First-principles data

| compound | functional | Pb-C distance (centre to ligand) [Å] | intrinsic atomic orbital charge on the central Pb [e] | Bader charge on the central Pb [e] |
|---|---|---|---|---|
| gaseous PbEt | PBE0-D3(BJ) | 2.290 | 0.28 | 0.38 |